Calculated properties

[DFT-r2SCAN] Th2Cu2Tl [Cmmm]: cell volume per atom = 23.3 Å3/atom
[r2SCAN+rVV10] β-hafnium nitride bromide: magnetization M = 0.00 μ_B/atom
[r2SCAN+rVV10] monoclinic B₃DyMg₄O₁₀ [#8] (remark: 4f moments left out): magnetization M = 0.00 μ_B/atom
[DFT-r2SCAN] cubic Al₄As₃N [#215]: formation energy of the most stable exchange antisite pair = 3.95 eV